compound	symmetry	case	theory	remark	formation enthalpy [eV]
Ga3AsSb2	P3m1	neutral Sb-on-As antisite, 24-atom cell, from the pure elements	MACE-MPA-0 (machine-learned potential)	-	0.3
InAl5PAs5	Cm	neutral In-on-Al antisite (site 3 of 5), 36-atom cell, from the pure elements	r²SCAN	-	0.6
hexagonal ordered Sn$_{0.5}$Si$_{0.5}$C	P6$_{3}$mc	neutral missing silicon atom (V$_{Si}$), 32-atom cell, μ$_{i}$ = μ$_{i}$(pure element)	r²SCAN	doubtful: it includes the strain energy of another functional's geometry	6.2
Y2LuScO6	R3	neutral Sc-on-Y antisite (site 1 of 2), 30-atom cell, from the pure elements	PBE	doubtful: it includes the strain energy of another functional's geometry	0.2
Zr8CN7	P-1	neutral Zr vacancy (site 2 of 4), 32-atom cell, from the pure elements	PET-MAD-S 1.6 (machine-learned potential)	-	3.0
trigonal Ga$_{2}$AlSb$_{3}$	P3m1	neutral missing aluminum atom (V$_{Al}$) (site 1 of 2), 36-atom cell, μ$_{i}$ = μ$_{i}$(pure element)	PBE	doubtful: it includes the strain energy of another functional's geometry	1.7
trigonal Y$_{3}$ScIn$_{4}$Al$_{4}$N$_{12}$	P3m1	neutral missing indium atom (V$_{In}$) (site 1 of 2), 24-atom cell, μ$_{i}$ = μ$_{i}$(pure element)	r²SCAN	doubtful: the cell isn't fully relaxed	5.0
rhombohedral TaCo$_{2}$	R$\bar{3}$m	neutral missing tantalum atom (V$_{Ta}$), in-plane strain: +1% biaxial, plane: (111), cell size: 24 atoms, μ_Co at the Co-rich limit	PBE	doubtful: it includes the strain energy of another functional's geometry	2.1